Calculated properties

Calculations on SiGe (F-43m) with N on 1.56% of the Si sites (3.7×10²⁰ cm⁻³) (ordered alloy, periodic array of neutral dopants, at the undoped r2SCAN lattice, no spin-orbit coupling) with r²SCAN (remark: not checked against measurements; one dopant per cell can't show mixed charge states) yield a number of free carriers per dopant in the host's bands of 0.00. With harmonic transition-state theory on RPBE//rev-vdW-DF2, we obtain for the reaction Ti(N(CH3)2)(Cp)* → Ti(N(CH3)2)* + (Cp)* on Si-terminated C54-TiSi2(111) (remark: the surface itself rearranges; no saddle, and the path may rise further) a log10 of the backward rate constant in s⁻¹ (300 °C, per site at unit coverages) of 0.8. With HSE06 on r2SCAN+rVV10 geometries, we obtain for t-ZrO2:La (P42/nmc) with 12.5% La on the cation sublattice and 3.12% charge-compensating V_O on the O sublattice (Zr28La4O62 SQS supercell, one configuration, matched to the polar phase's (001) plane at -2% biaxial strain, own lowest-energy orientation) (remark: not checked against measurements; the tetragonal cell is distorted, and is tetragonal only on average) a calculated band gap (counting any defect levels) of 5.46 eV. With RPBE//rev-vdW-DF2, we obtain for H loss from cyclic CH(SiH2)CHCHCHCH* to cyclic CH(SiH)CHCHCHCH* and adsorbed H on Si-terminated CoSi2(111) (remark: not checked against measurements) a reaction energy (each species adsorbed separately) of -0.63 eV. Calculations on *Al(CH3)3Br + *TiBr3 → *Al(CH3)2Br + *Ti(CH3)Br3 on Al-terminated Al3Ti(110) with optB88-vdW//rev-vdW-DF2 (remark: the same calculation in rev-vdW-DF2 missed its lab check; the program warned about an electronic state; close to its periodic image, so may depend on the cell's size; the saddle is only one stage's, and another may be higher; DFT didn't follow the whole path) yield an activation barrier from the separately adsorbed reactants of 0.13 eV. Calculations on H2 adsorbed on a full inhibitor layer of (dimethylamino)trimethylsilane (bound by SiMe3(NMe2) → SiC5H14N* + ½ H2; 1.8 per nm²) on clean Pt(111) surface (simulation cell cross-section 1.67 nm²) with optB88-vdW//r2SCAN+rVV10 (remark: r2SCAN+rVV10 missed its lab check on layers' densities and losses) yield a molecular adsorption energy (negative if bound) of -0.07 eV. With r2SCAN+rVV10//rev-vdW-DF2, we obtain for the conversion of Al(CH3CH(CH2)CH3)(acac)* to Al(acac)* plus CH3CH(CH2)CH3* on an IrAl(110) slab with a mixed Al/Ir top layer (acac: acetylacetonate) (remark: the same calculation in rev-vdW-DF2 missed its lab check) an activation barrier from the adsorbed reactant of 1.03 eV. Calculations on N replacing Sb (N_Sb) in GaSb with DD-RSH-CAM yield a distance from the N atom to its nearest neighbour, Ga (charge 0) of 2.11 Å, a displacement of the N atom from the lattice site (charge 0) of 0.00 Å, a distance from the N atom to its nearest neighbour, Ga (charge -1) of 2.07 Å, a displacement of the N atom from the lattice site (charge -1) of 0.02 Å, a distance from the N atom to its nearest neighbour, Ga (charge -2) of 2.04 Å and a displacement of the N atom from the lattice site (charge -2) of 0.05 Å. Calculations on gaseous Ru(CO)3(PH3) (name: tricarbonyl(phosphine)ruthenium) with ωB97M-V//ωB97X-D3(BJ) yield a Ru 4d share of the orbital emptied by vertical ionization of 77 %, a Ru 5s share of the orbital emptied by vertical ionization of 8 %, a C 2p share of the orbital emptied by vertical ionization of 7 %, a O 2p share of the orbital emptied by vertical ionization of 6 % and a root-mean-square radius of the orbital emptied by vertical ionization of 1.4 Å. With LDA, we obtain for TiO2:Al (rutile, 2 Al_Ti + 1 V_O in 8 f.u.) (most stable configuration found, (001)-oriented film, -2% in-plane biaxial strain, Cm symmetry, axes of the ideal rutile cell, a ≤ b, monodomain, fixed strain, 0 K) (remark: the same calculation in r2SCAN+rVV10 missed its lab check; undoped rutile TiO2 comes out much too soft) a lowest principal static permittivity of 28.1, a middle principal static permittivity of 40.7 and a highest principal static permittivity of 63.2. With optB88-vdW on rev-vdW-DF2 geometries, we obtain for an ordered monolayer of the thiol C12H26S (R-SH → RS* + ½ H2, R = dodecyl) on bare Cu(111) surface (molecules packed at 5.21 per nm², 2 to a cell) (remark: this kind of calculation missed its lab check; without the metal adatoms that real thiolates bind; such changes were mostly too negative; noisy by about 0.05 eV) a change in work function on coating of -1.33 eV. With r²SCAN, we obtain for S substituting for Al at the coincidence interface of Al-terminated θ-CuAl2(001) with TiN(001) (solute on an Al site, 1.6 Å from the interface, 0.72 nm²/solute, 1:4 matched surface cells, rotated 0°, TiN strained by 0.3%/0.3%) (remark: not checked against measurements; an idealized interface, with no sites tried inside the TiN; the solute relaxes over 1 Å off that site) a segregation energy from a substitutional site in bulk CuAl2 (negative if bound) of -0.38 eV.